First-principles data

Calculations on isolated Na atom on defective free-standing ML 1T-PtS2 (one V_S, upper S sublayer) with r2SCAN+rVV10 (remark: not checked against measurements) yield a top-to-bottom penetration barrier (Eb) from the as-landed adsorbed state of 3.39 eV and an out-of-plane diffusion barrier across the sheet from the bottom side, from the landing site of 3.29 eV.
With ωB97M(2)//PBE0-D3(BJ), we obtain for the gas-phase reaction GeMe(OMe)3 → GeMe(OMe)2 + OMe (remark: not checked against measurements) a ΔH_diss(298 K) of the bond of 392.8 kJ mol⁻¹.
With DFT-LDA, we obtain for wurtzite-structure AlN with 6.25% anion-site occupancy by oxygen and 2.08% charge-compensating metal-site vacancies (relaxed lattice, Al47N45O3 simulation cell) (remark: not checked against measurements) an a-axis lattice constant of 3.089 angstrom and a c of 4.934 angstrom.
Calculations on the gas-phase dissociation HfCl2(OMe)2 → HfCl2(OMe) + OCH3 with ωB97M-V//ωB97X-D3(BJ) (remark: not checked against measurements) yield a BDE at 0 K of 5.23 eV.
With r2SCAN+rVV10, we obtain for Ti(NMe2)4 adsorbed on bare Ru(0001) (coverage 0.99 per nm², intact) a deformation energy of the surface of 0.49 eV, an E(adsorbate in adsorbed geometry) − E(relaxed free adsorbate) of 1.72 eV, an E_int between the deformed adsorbate and surface of -5.90 eV and a dispersion component of the adsorption energy from the nonlocal correlation functional of -1.49 eV.
Calculations on La in place of Hf paired with a vacancy of O at the 180° domain wall on (010) in polar orthorhombic (Pca21) HfO2 (with the tetragonal pattern kept and the polar layers in register, charge +1, defect at (0, 0, 0) and (-0.25, -0.25, 0.25) of the non-polar parent's cell, 3-fold O site, one defect per 53 Å² of wall) with HSE06 on r2SCAN+rVV10 geometries (remark: not checked against measurements; the defect's form is only metastable; uncorrected for its images' field, which can attract the wall) yield an abs(E_domain 1 − E_domain 2) of the defect of 0.359 eV.
With r2SCAN+rVV10, we obtain for S adsorbed on clean Mo(110), coverage 4.8 nm⁻² (lateral cell area of 0.84 nm²) a mean net atomic charge (Bader) of added S with 3 Mo neighbours of -0.83 e and a d(S-Mo), mean for added S bonded to 3 Mo of 2.428 angstrom.
Calculations on a vacancy of Hf in monoclinic HfO2 (space group P21/c) (net spin 1 μB at charge -3 and 0 μB at charge -4) with DD-r2SCAN (remark: one charge is never the lowest (negative U)) yield a (3−/4−) level relative to the valence band maximum of 2.42 eV and a (3−/4−) level's depth below the conduction band minimum of 4.16 eV.
Calculations on the reaction O-H* + Mo(cht)(CO)3 → O-Mo(CO)3(cht·H)* (Mo(cht)(CO)3 = tricarbonyl(cycloheptatriene)molybdenum) at a full inhibitor layer of bis(dimethylamino)dimethylsilane (bound by SiMe2(NMe2)2 + H* → SiC4H12N* + C2H7N; 2.1 per nm²), less one molecule per cell, on amorphous SiO2 surface bearing 4.1 OH groups per nm² (10 Pa gas pressure, 1.45 nm² cell) with transition-state theory on HSE06-D3(BJ)//r2SCAN+rVV10 (remark: not checked against measurements; a lower path may exist; one patch of a glass that a learned potential made; the product can fall back, so it assumes a further step that takes 1 s; the reference layer relaxed to a lower form; the slab has a lower form; with estimated vibrations) yield a log10 of the site-normalised net rate (s⁻¹) at 150 °C, parallel reactions not considered of -12.8, a log10 of the site-normalised net rate (s⁻¹) at 250 °C, parallel reactions not considered of -13.0 and a log10 of the site-normalised net rate (s⁻¹) at 350 °C, parallel reactions not considered of -13.2.
With r²SCAN, we obtain for trisilicon tetranitride (space group P6_3/m) (β-Si3N4-type phase, (01-10)[2-1-10] slip system, shear with all other strains free to relax) (remark: this method missed its lab check; the crystal gives way abruptly) a τ_ideal (true shear stress, first peak) of 21.6 GPa.
Calculations on the reaction 1/2 Cl2(g) → Cl(surface) on initially unpassivated, dimerized germanium (100) in the buckled p(2×2) structure, after adsorbing 12.5 chlorine atoms per nm² (lateral cell area of 1.28 nm²) with HSE06//r2SCAN+rVV10 (remark: r2SCAN+rVV10 missed its lab check on metals; a rebuilt layer, which a real surface needn't reach) yield an average ΔE of reaction over the coverage range from zero to the present coverage of -1.58 eV and a mean energy of reaction for raising the coverage from 9.4 per nm² to this value of -1.29 eV.
Calculations on K_Ga in wurtzite gallium mononitride with r2SCAN with HSE06 band edges (remark: the host's gap may be too narrow) yield a (1+/0) level relative to the valence band maximum of 0.88 eV and a (1+/0) level's depth below the conduction band minimum of 2.33 eV.